{"formula": "tetragonal TiRuIrAl", "sg": "P4mm", "case": "+1.2% biaxial strain in the (110) plane", "xc": "GGA-PBEsol", "energy relative to the unstrained cell [meV/atom]": 5.286, "mean in-plane stress, positive in tension [GPa]": 5.275}
{"formula": "tetragonal silver indium telluride", "sg": "P-4m2", "case": "+2.4% shear strain between [001] and [110]", "xc": "GGA-PBE", "energy relative to the unstrained cell [meV/atom]": 1.045, "shear stress [GPa]": 0.454}